First-principles data

Task: estimate the r2SCAN result for rhombohedral Ca2Ir3Ga in R-3m, No. 166.
Answer: ρλ along the worst axis 17.6 ×10⁻¹⁶ Ω m²

Task: estimate the r2SCAN result for orthorhombic Y6Ir2Sn in Immm, No. 71.
Answer: ρλ along the worst axis 67.0 ×10⁻¹⁶ Ω m²

Task: estimate the r2SCAN result for tetragonal MnNiAl2 in P4/mmm, No. 123.
Answer: ρλ along the worst axis 10.5 ×10⁻¹⁶ Ω m² and spin polarization P of the electric current 31 %

Q: What does r2SCAN give for hexagonal HfCu2Zn3 in P6/mmm, No. 191?
A: The ρλ along the worst axis is 17.9 ×10⁻¹⁶ Ω m².

Q: What does r2SCAN give for Ni5CuGe3 in P63/mcm?
A: The ρλ along the worst axis is 13.2 ×10⁻¹⁶ Ω m².

Task: estimate the r²SCAN+rVV10 result for AgMnP2Se6 in C2.
Answer: ρλ along the worst axis 75.0 ×10⁻¹⁶ Ω m² and spin polarization P of the electric current 100 %

Q: What does r2SCAN give for tetragonal Ru2CuZn9 in P4/mmm, No. 123?
A: The ρλ along the worst axis is 32.2 ×10⁻¹⁶ Ω m².

Q: What does r2SCAN give for orthorhombic Sc5CrRu6 in Immm, No. 71?
A: The ρλ along the worst axis is 13.0 ×10⁻¹⁶ Ω m² and the spin polarization P of the electric current is -49 %.

Q: What does r2SCAN give for MnAu5 in P4/mmm?
A: The ρλ along the worst axis is 10.6 ×10⁻¹⁶ Ω m² and the spin polarization P of the electric current is 28 %.

Task: estimate the r2SCAN result for monoclinic Ce2NiIr in P2_1/m, No. 11.
Answer: ρλ along the worst axis 17.1 ×10⁻¹⁶ Ω m² and spin polarization P of the electric current -33 %

Task: estimate the r2SCAN result for hexagonal LaRhTe in P6_3/mmc, No. 194.
Answer: ρλ along the worst axis 90.4 ×10⁻¹⁶ Ω m²

Q: What does r2SCAN give for tetragonal ZrRu5Al4 in P4/mmm, No. 123?
A: The ρλ along the worst axis is 15.5 ×10⁻¹⁶ Ω m².

Task: estimate the r2SCAN result for YPd4Sn in C2/m.
Answer: ρλ along the worst axis 21.6 ×10⁻¹⁶ Ω m²

Task: estimate the r²SCAN+rVV10 result for orthorhombic AuF (gold(I) fluoride) in Pnma, No. 62.
Answer: ρλ along the worst axis 642 ×10⁻¹⁶ Ω m²

Q: What does r2SCAN give for orthorhombic Sc2PtCuAl4 in Amm2, No. 38?
A: The ρλ along the worst axis is 54.3 ×10⁻¹⁶ Ω m².

Q: What does r2SCAN give for tetragonal ScGa2Al in P4/mmm, No. 123?
A: The ρλ along the worst axis is 11.8 ×10⁻¹⁶ Ω m².

Task: estimate the r2SCAN result for monoclinic Sc3AsOS in P2_1/m, No. 11.
Answer: ρλ along the worst axis 91.6 ×10⁻¹⁶ Ω m²

Q: What does r²SCAN+rVV10 give for Y3SbAs2 in P-3m1?
A: The ρλ along the worst axis is 70.7 ×10⁻¹⁶ Ω m².

Task: estimate the r2SCAN result for tetragonal ZrP2 (zirconium diphosphide) in I4/mcm, No. 140.
Answer: ρλ along the worst axis 39.2 ×10⁻¹⁶ Ω m²

Task: estimate the r2SCAN result for hexagonal Ca3Ag5 in P-62m, No. 189.
Answer: ρλ along the worst axis 18.4 ×10⁻¹⁶ Ω m²

Q: What does r2SCAN give for MnPdPt4As in P4/mmm?
A: The ρλ along the worst axis is 14.4 ×10⁻¹⁶ Ω m² and the spin polarization P of the electric current is 40 %.

Q: What does r2SCAN give for tetragonal BaAgIn5 in P4/mmm, No. 123?
A: The ρλ along the worst axis is 18.7 ×10⁻¹⁶ Ω m².

Task: estimate the r²SCAN+rVV10 result for tetragonal Ca2La4Bi3N2 in I4/mmm, No. 139.
Answer: ρλ along the worst axis 400 ×10⁻¹⁶ Ω m²

Q: What does r2SCAN give for orthorhombic Zr2Co3Pt3 in Pmmm, No. 47?
A: The ρλ along the worst axis is 44.8 ×10⁻¹⁶ Ω m² and the spin polarization P of the electric current is -25 %.